Calculated properties

Hf5CN4 (R-3m, #166), dilute Zn impurity; DFT (r2SCAN); solution energy of Zn on the Hf site 1.05 eV; solution energy of Zn on the Hf site at saturation 1.05 eV; Zn_Hf defect relaxation volume ΔV_rel -1.9 Å3